Computed values

Within VASP (HSE06, coarse mesh), the system Ga$_{4}$AsSb$_{3}$ is found to have a bimolecular radiative recombination coefficient B of 0.783 10⁻¹⁰ cm³/s, a log₁₀ C$_{p}$ (direct Auger) of -28.83 cm⁶/s and a height of the lowest X or L conduction-band minimum of -0.220 eV.

the system Ga$_{3}$InSb$_{4}$ was studied in VASP (HSE06, coarse mesh), where its bimolecular radiative recombination coefficient B equals 0.522 10⁻¹⁰ cm³/s, its log10(direct Auger coefficient C$_{n}$) equals -27.24 cm⁶/s and its height of the lowest X or L conduction-band minimum equals 0.351 eV.

+1.2%-strained InAs was studied in VASP (mBJ), where its bimolecular radiative recombination coefficient B equals 0.229 10⁻¹⁰ cm³/s, its log₁₀ C$_{p}$ (direct Auger) equals -27.81 cm⁶/s and its height of the lowest X or L conduction-band minimum equals 1.05 eV.

Within VASP (HSE06, coarse mesh), +1%-strained Ga$_{3}$InAs$_{4}$ is found to have a bimolecular radiative recombination coefficient B of 0.977 10⁻¹⁰ cm³/s, a log10(direct Auger coefficient C$_{n}$) of -30.39 cm⁶/s and a height of the lowest X or L conduction-band minimum of 0.572 eV.